Simulation summary

With GGA-PBEsol, we obtain for Co2PtCu2Al3 (space group Pmm2, No. 25) a mean atomic volume of 12.2 A^3/atom.